TaB2 (space group No. 191), one O atom captured by the Ta monovacancy, O adjacent to 2 B | r2SCAN+rVV10 on rescaled r2SCAN geometries (remark: not checked against measurements; the real crystal is probably full of vacancies, unlike this ideal one) | binding energy of interstitial oxygen to the vacancy excluding ZPE (positive for attraction): 0.96 eV | O–vacancy binding energy (relative to interstitial O, positive for attraction, with r2SCAN ZPE correction): 0.98 eV
MoSi2 (space group I4/mmm), O trapped at a vacancy of Mo, O next to 3 Si | RPBE on rescaled r2SCAN geometries (remark: not checked against measurements) | binding energy of interstitial oxygen to the vacancy excluding ZPE (positive for attraction): 3.09 eV | O–vacancy binding energy (relative to interstitial O, positive for attraction, with r2SCAN ZPE correction): 3.11 eV
TiC (space group No. 225), one O atom captured by the C monovacancy, O adjacent to 6 Ti | r2SCAN+rVV10 on rescaled r2SCAN geometries (remark: not checked against measurements) | binding energy of interstitial oxygen to the vacancy excluding ZPE (positive for attraction): 4.32 eV | O–vacancy binding energy (relative to interstitial O, positive for attraction, with r2SCAN ZPE correction): 4.32 eV